Calculated properties

Within r2SCAN+rVV10, one H2 molecule in amorphous ZrO2 network (at one cell's lowest site, centred 2.15 Å from the nearest atom of the undisturbed glass, closest contact H to O 1.98 Å) (remark: not checked against measurements; a learned potential made the glass; for the intact gas, which may also react with the glass) is found to have a solution energy E_sol (gas-phase reference, negative = bound) of 0.32 eV and a zero-point energy (ZPE) contribution to the energy of solution of 0.16 eV.
Within r2SCAN+rVV10, the reaction triazole → C2H3N3* (with its ring open; triazole = 1,2,4-triazole) on bare (110) face of tungsten (1.13 nm² cell) is found to have an interatomic N–N distance at the TS for a bond that breaks of 1.90 Å and a lower bound on the imaginary frequency of the transition state of 447 cm⁻¹.
Tricarbonyl(1,3-cyclohexadiene)ruthenium adsorbed on a full inhibitor layer of trimethoxy(propyl)silane (bound by Si(nPr)(OMe)3 → SiC6H15O3* + ½ H2; 1.9 per nm²), less one molecule per cell, on bare (0001) face of ruthenium (1.57 nm² cell, gas at 10 Pa) was studied in transition-state theory on r2SCAN+rVV10 (remark: not checked against measurements; with estimated vibrations), where its log10 of the equilibrium fractional coverage by the intact molecule at 250 °C, ignoring reactions equals -4.2.
gaseous RuOCl (name: chlorooxoruthenium) was studied in B2GP-PLYP-D3(BJ)//ωB97X-D3(BJ) (remark: a ground state's spin is unsure), where its doublet-state electronic energy with respect to the quartet state equals 0.01 eV.
Within r2SCAN, C on O's site in HfZrO4 (Pc) (polar orthorhombic phase, Hf and Zr in alternate (001) planes, charge -2, at a 4-fold site of O, C1 symmetry, atom: the defect's C, with 2 Hf and 2 Zr as neighbours) is found to have an Einstein frequency along the stiffest axis (all other atoms fixed) of 793 cm⁻¹, a single-atom vibrational frequency along the axis of intermediate stiffness with all other atoms frozen of 696 cm⁻¹ and an Einstein wavenumber along the softest principal axis (all other atoms fixed) of 650 cm⁻¹.
Within HSE06 on r2SCAN geometries, an O atom (bonded to 2 Ga and 1 Zn; 2.99 Å from the defect) at interstitial H (charge -1; as H on metal; nearest metals Zn at 1.7 Å, Zn at 1.7 Å, In at 2.5 Å, Ga at 3.0 Å and Zn at 3.2 Å) in amorphous phase of In-Ga-Zn-O with 2:1:1 cation stoichiometry (remark: such values missed their lab check; a learned potential made the glass; usually not the lowest form at this charge) is found to have a ¹⁷O QCC (C_Q) of 5.20 MHz.
A freestanding (110) thin film (t = 1.13 nm) of MoSi2 (#139) (5 atomic layers, with 5.6 H atoms/nm² adsorbed in an ordered layer on the top face) was studied in RPBE on rescaled r2SCAN geometries (remark: this method missed its lab check on elements' work functions), where its work function Φ averaged over both faces equals 4.62 eV.
Within CCSD(T)//ωB97X-D3(BJ), dissociative electron capture by gaseous FeOCl2 to give FeCl2⁻ and atomic oxygen (remark: not checked against measurements; some of this molecule's thresholds have a large triples correction) is found to have a thermodynamic energy threshold E_thr at 0 K of 0.46 eV.
Hf(NMe2)4 adsorbed on fluorinated monoclinic HfO2(001), with 7.6 bridging F per nm² (coverage 0.95 per nm², intact) was studied in r2SCAN+rVV10 (remark: one of several forms of this termination; the surface is metastable, as it has a lower form), where its d_min(Hf_ads-F_surf) equals 2.40 Å, its d_min(N_ads-Hf_surf) equals 2.25 Å, its d_min(Hf_ads-O_surf) equals 2.16 Å, its largest Δd(Hf-N) on adsorption equals 0.291 Å, its largest Δd(C-N) on adsorption equals 0.042 Å and its largest Δd(C-H) on adsorption equals -0.014 Å.
chd adsorbed on Si-terminated C49-TiSi2(021) (axes a < c < b) (chd: 1,3-cyclohexadiene) was studied in detailed balance with unit sticking on optB88-vdW//rev-vdW-DF2 (remark: the same calculation in rev-vdW-DF2 missed its lab check on binding energies), where its lg(k_des/s⁻¹) at T = 200 °C equals 4.5, its lg(k_des/s⁻¹) at T = 300 °C equals 6.8 and its lg(k_des/s⁻¹) at T = 400 °C equals 8.5.
V_O defect in amorphous InGaZnO4 with a low density of 4.75 g/cm³ (168-atom sample no. 6) was studied in HISS (remark: a learned potential made the glass; not checked against measurements), where its Em (long-range, from the deepest site), q = +2 equals 2.06 eV.
Within r2SCAN+rVV10, the reaction Hacac → acac* + H* (by O-H scission; Hacac = acetylacetone (enol)) on model Ru native oxide: disordered RuO2 overlayer on Ru(0001), 3.8 OH per nm² (1.57 nm² cell) (remark: not checked against measurements; one patch of a glass that a learned potential made) is found to have a ΔE, separated reactants → adsorbed products of -1.44 eV.